DFT results

Within BLYP, WRu3Si2 (P4/mmm) is found to have a mean density of states in a window of roughly ±0.4 eV centred on E_F of 0.452 states/eV per atom.